DFT results

| Compound | Space group | System | Theory | Mean separation of the defect's beryllium atom from 2 neighbouring oxygen atoms [Å] | O-O bond distance at the defect site [Å] |
|---|---|---|---|---|---|
| beta-gallium oxide | C2/m, monoclinic | substitutional Ca on the Ga site paired with substitutional Be on the Ga site, charge state 0, on 6-fold and 4-fold coordinated Ga sites, C1 symmetry | PBEsol at r²SCAN's lattice | 1.576 | 1.497 |